First-principles data

Mg30NiNbO32 (space group P4/mmm) | r²SCAN+U | valence-band separation Ev1 − Ev2 within the VBM spin channel: 0.00 eV
Mg2FeO2(BO3) ludwigite | r²SCAN+U | valence-band separation Ev1 − Ev2 within the VBM spin channel: 0.00 eV
Ba3CeV2O9 (space group C2, #5) | r²SCAN+U | valence-band separation Ev1 − Ev2 within the VBM spin channel: 0.00 eV
Na2PuGeSe4 (space group P2/m, #10) | r²SCAN+rVV10 | valence-band separation Ev1 − Ev2 within the VBM spin channel: 0.01 eV
KNaIrCl6 (space group P-31c, #163) | r²SCAN+rVV10 | valence-band separation Ev1 − Ev2 within the VBM spin channel: 0.00 eV
CsCr(SeO4)2 (space group P-3, #147) | r2SCAN | valence-band separation Ev1 − Ev2 within the VBM spin channel: 0.18 eV
SrAg2CuCl6 (space group P1, #1) | r²SCAN+rVV10 | valence-band separation Ev1 − Ev2 within the VBM spin channel: 0.02 eV
Sr2CuUS5 (space group Cmc21, #36) | r2SCAN | valence-band separation Ev1 − Ev2 within the VBM spin channel: 0.12 eV
Ag3RuO4 (space group P4122, #91) | r2SCAN | valence-band separation Ev1 − Ev2 within the VBM spin channel: 0.00 eV
AcCoAsO6 (space group C2) | r²SCAN+U | valence-band separation Ev1 − Ev2 within the VBM spin channel: 0.19 eV
Na2RuO3 (space group C2/c) | r2SCAN | valence-band separation Ev1 − Ev2 within the VBM spin channel: 0.01 eV
AuGa2Cl8 (space group C2/m, #12) | r²SCAN+rVV10 | valence-band separation Ev1 − Ev2 within the VBM spin channel: 0.96 eV
CsFeP2S7 (space group C2) | r²SCAN+rVV10 | valence-band separation Ev1 − Ev2 within the VBM spin channel: 0.02 eV
ordered Cs0.5K0.5CoBr4 (space group P-1, #2) | r²SCAN+U+rVV10 | valence-band separation Ev1 − Ev2 within the VBM spin channel: 0.01 eV
Sr3Co2RhO9 (space group C2, #5) | r²SCAN+U | valence-band separation Ev1 − Ev2 within the VBM spin channel: 0.00 eV
CuHf2F11 (space group C2/c, #15) | r2SCAN | valence-band separation Ev1 − Ev2 within the VBM spin channel: 0.00 eV | E_VBM − E_VBM(opposite spin): 0.03 eV